{"compound": "Pd2ZrO6", "space_group": "P-31m", "method": "r2SCAN", "strongest infrared line [cm-1]": 517, "strongest infrared line's intensity [km/mol]": 5787, "total infrared intensity [km/mol]": 10980, "highest polar longitudinal frequency [cm-1]": 695}
{"compound": "Ta2Se", "space_group": "P4/nmm", "system": "at 300 K", "method": "r2SCAN+rVV10", "remark": "metallic, and in good metals electrons carry most of the heat; the lattice part leaves out scattering by electrons, so may be too high", "electronic thermal conductivity by Wiedemann Franz at 300 K (r2SCAN) [W/(m K)]": 5.2, "lattice thermal conductivity (a) [W/(m K)]": 17, "lattice thermal conductivity (b) [W/(m K)]": 17, "lattice thermal conductivity (c) [W/(m K)]": 1.6}